| Formula | Symmetry | Case | Functional | Energy of formation ΔEf at the BEEF-vdW level [eV atom⁻¹] | Standard deviation σ_BEEF of the formation energy E_f [eV atom⁻¹] | Spread in the energy relative to the mixture of competing phases [meV atom⁻¹] | Ensemble probability of stability against decomposition into its competing phases [%] |
|---|---|---|---|---|---|---|---|
| Pt₃Hf₃Sb₄ | #220 | compare: mixture | BEEF-vdW | -0.623 | 0.225 | 79 | 16 |
| AlHo₄Se₂ | #63 | compare: mixture | BEEF-vdW | -1.038 | 0.122 | 26 | 2 |
| Ga₂Co₃ | #123 | compare: mixture | BEEF-vdW | -0.138 | 0.100 | 7 | 0.00 |
| Al₄SiC₄ | #62 | compare: mixture | BEEF-vdW | -0.100 | 0.203 | 2 | 0.00 |
| TiAlNaO₄ | #26 | compare: mixture | BEEF-vdW | -2.773 | 0.306 | 12 | 0.00 |